an O vacancy near the interface of a HfO₂ and SiO₂ bilayer on Si(001), HfO₂ outermost (1.1 Å into the amorphous HfO2 from interface 2, the first interface of SiO2 with HfO2, at a site bonded to 3 Hf, Fermi level at the VBM of Si, against O2 molecules) was studied in DFT (r2SCAN) (remark: one site in one model; not checked against measurements), where its defect formation energy in charge state +1 equals 6.25 eV and its defect formation energy in charge state 0 equals 6.95 eV.